{"compound": "Al1 Cd4 O8 V1", "space_group": "No. 10", "method": "DFT-LDA", "remark": "doubtful: it includes the strain energy of another functional's geometry", "E_f [eV per atom]": -1.92}
{"compound": "Cs2 Se1", "space_group": "No. 62", "system": "relaxed from Pnma", "method": "DFT (PBEsol)", "E_f [eV per atom]": -1.09}